{"formula": "Ti5Pd", "sg": "Cmmm", "case": "+3% uniaxial strain along [100], other dimensions held", "xc": "MACE-MPA-0 (machine-learned potential)", "lowest zone-centre optic mode frequency (negative when imaginary) [1/cm]": 46.85}
{"formula": "hexagonal SrPdSb", "sg": "P-6m2, no. 187", "xc": "MACE-MPA-0 (machine-learned potential)", "lowest zone-centre optic mode frequency (negative when imaginary) [1/cm]": 71.64}
{"formula": "trigonal BaInAs", "sg": "P3m1, no. 156", "xc": "PBEsol", "lowest zone-centre optic mode frequency (negative when imaginary) [1/cm]": 91.96}
{"formula": "orthorhombic MgSc2Ta", "sg": "Cmmm, no. 65", "xc": "PET-MAD-S 1.6 (machine-learned potential)", "lowest zone-centre optic mode frequency (negative when imaginary) [1/cm]": 87.23}
{"formula": "tetragonal CsNaCdSnS4", "sg": "I-4, no. 82", "xc": "PBEsol", "lowest zone-centre optic mode frequency (negative when imaginary) [1/cm]": 50.38, "orientationally averaged electronic relative permittivity εr,∞": 4.899, "orientationally averaged refractive index in the long-wavelength limit": 2.213}
{"formula": "orthorhombic ordered Ag2ZnIn0.5Ga0.5", "sg": "Cmmm, no. 65", "case": "uniaxial [001] strain of -0.75%", "xc": "HSE06", "lowest zone-centre optic mode frequency (negative when imaginary) [1/cm]": 33.98}
{"formula": "cubic ScTiMn4", "sg": "F-43m, no. 216", "xc": "PBEsol", "lowest zone-centre optic mode frequency (negative when imaginary) [1/cm]": 171.3}
{"formula": "orthorhombic CN", "sg": "Pnnm, no. 58", "case": "biaxial ε∥ = -3%, (010) plane", "xc": "PBEsol", "lowest zone-centre optic mode frequency (negative when imaginary) [1/cm]": 341.5}
{"formula": "trigonal KLiMgTe2", "sg": "P3m1, no. 156", "xc": "PBEsol", "lowest zone-centre optic mode frequency (negative when imaginary) [1/cm]": 55.70, "orientationally averaged electronic relative permittivity εr,∞": 4.941, "orientationally averaged refractive index in the long-wavelength limit": 2.223, "signed birefringence (nε − nω)": -0.077}
{"formula": "orthorhombic ordered Ga0.75Al0.25P0.5Sb0.5", "sg": "Cmm2, no. 35", "case": "uniaxial [001] strain of +4.5%", "xc": "SevenNet-0 (machine-learned potential)", "lowest zone-centre optic mode frequency (negative when imaginary) [1/cm]": 60.99}
{"formula": "tetragonal PtNiCu2", "sg": "P4/mmm, no. 123", "xc": "PBEsol", "lowest zone-centre optic mode frequency (negative when imaginary) [1/cm]": 141.5, "phonon-limited basal-plane resistivity at 300 K [μΩ·cm]": 6.379, "e-ph resistivity at 300 K (I ∥ c) [μΩ·cm]": 7.183, "λep": 0.217, "mean free path of electrons at 300 K [nm]": 12.82}
{"formula": "hexagonal Mg2CaBN3", "sg": "P63/mmc, no. 194", "case": "biaxial ε∥ = -1.5%, (0001) plane", "xc": "r²SCAN", "remark": "doubtful", "lowest zone-centre optic mode frequency (negative when imaginary) [1/cm]": 46.64}
{"formula": "TiS", "sg": "P-6m2", "xc": "MACE-MPA-0 (machine-learned potential)", "lowest zone-centre optic mode frequency (negative when imaginary) [1/cm]": 282.1}
{"formula": "Nb2Ga", "sg": "I4/mmm", "xc": "HSE06", "lowest zone-centre optic mode frequency (negative when imaginary) [1/cm]": 175.3}
{"formula": "omega-phase titanium", "case": "uniaxial [0001] strain of +1.5%", "xc": "HSE06", "lowest zone-centre optic mode frequency (negative when imaginary) [1/cm]": 129.2}
{"formula": "rhombohedral Hf2GaSi3", "sg": "R-3m, no. 166", "xc": "PBEsol", "lowest zone-centre optic mode frequency (negative when imaginary) [1/cm]": 83.87, "phonon-limited basal-plane resistivity at 300 K [μΩ·cm]": 42.89, "e-ph resistivity at 300 K (I ∥ c) [μΩ·cm]": 51.23, "λep": 1.096, "mean free path of electrons at 300 K [nm]": 2.595}
{"formula": "monoclinic Ge2O3", "sg": "P21/c, no. 14", "xc": "PBEsol", "lowest zone-centre optic mode frequency (negative when imaginary) [1/cm]": 92.97, "orientationally averaged electronic relative permittivity εr,∞": 6.097, "orientationally averaged refractive index in the long-wavelength limit": 2.469}
{"formula": "L12 Ni3Ge", "sg": "Pm-3m", "case": "-4.5% biaxial strain in the (111) plane", "xc": "rVV10", "lowest zone-centre optic mode frequency (negative when imaginary) [1/cm]": 142.3}
{"formula": "tetragonal Cu2CrS4", "sg": "P-42m, no. 111", "xc": "rVV10", "lowest zone-centre optic mode frequency (negative when imaginary) [1/cm]": 89.93}
{"formula": "hexagonal YNiGa", "sg": "P63/mmc, no. 194", "xc": "PET-OMat-S (machine-learned potential)", "lowest zone-centre optic mode frequency (negative when imaginary) [1/cm]": 90.33}
{"formula": "rhombohedral ordered In0.375Ga0.625P0.25As0.75", "sg": "R3m, no. 160", "case": "under an applied pressure of 2 GPa", "xc": "MACE-MPA-0 (machine-learned potential)", "lowest zone-centre optic mode frequency (negative when imaginary) [1/cm]": 24.57}
{"formula": "GeCu2O4", "sg": "Fddd", "case": "+2% biaxial strain in the (110) plane, other dimensions held", "xc": "CHGNet 0.3.0 (machine-learned potential)", "lowest zone-centre optic mode frequency (negative when imaginary) [1/cm]": 84.49}
{"formula": "RbCsMgBrCl3", "sg": "I4mm", "case": "+2% biaxial strain in the (001) plane", "xc": "PBEsol", "lowest zone-centre optic mode frequency (negative when imaginary) [1/cm]": 45.49}
{"formula": "tetragonal V7Cr", "sg": "I4/mmm, no. 139", "xc": "HSE06", "lowest zone-centre optic mode frequency (negative when imaginary) [1/cm]": 106.4}
{"formula": "tetragonal ordered Mg0.25Zn0.75Te", "sg": "P-4m2, no. 115", "xc": "HSE06", "lowest zone-centre optic mode frequency (negative when imaginary) [1/cm]": 44.10}
{"formula": "orthorhombic RbAuH2I4", "sg": "I222, no. 23", "xc": "HISS", "lowest zone-centre optic mode frequency (negative when imaginary) [1/cm]": -424.8}
{"formula": "rhombohedral SrCu2Ge", "sg": "R-3m, no. 166", "xc": "N12", "lowest zone-centre optic mode frequency (negative when imaginary) [1/cm]": 67.44}
{"formula": "tetragonal Zr2Pt2GaSb", "sg": "I-42d, no. 122", "case": "under an applied pressure of 4 GPa", "xc": "r²SCAN", "lowest zone-centre optic mode frequency (negative when imaginary) [1/cm]": 101.5}
{"formula": "monoclinic ordered CuGaSe0.5Te1.5", "sg": "C2, no. 5", "case": "biaxial ε∥ = -1.2%, (001) plane", "xc": "PBEsol", "lowest zone-centre optic mode frequency (negative when imaginary) [1/cm]": 55.58}
{"formula": "orthorhombic ordered Zn0.25Hg0.75Te", "sg": "Amm2, no. 38", "xc": "BEEF-vdW", "lowest zone-centre optic mode frequency (negative when imaginary) [1/cm]": 10.05}
{"formula": "tetragonal TiPd5Sb", "sg": "P4/mmm, no. 123", "xc": "PBEsol", "lowest zone-centre optic mode frequency (negative when imaginary) [1/cm]": 101.5, "phonon-limited basal-plane resistivity at 300 K [μΩ·cm]": 41.02, "e-ph resistivity at 300 K (I ∥ c) [μΩ·cm]": 70.67, "λep": 0.188, "mean free path of electrons at 300 K [nm]": 8.822}
{"formula": "orthorhombic BaSeBr", "sg": "Immm, no. 71", "case": "uniaxial [010] strain of -3%", "xc": "r²SCAN", "lowest zone-centre optic mode frequency (negative when imaginary) [1/cm]": 44.46, "orientationally averaged electronic relative permittivity εr,∞": 3.667, "orientationally averaged refractive index in the long-wavelength limit": 1.915}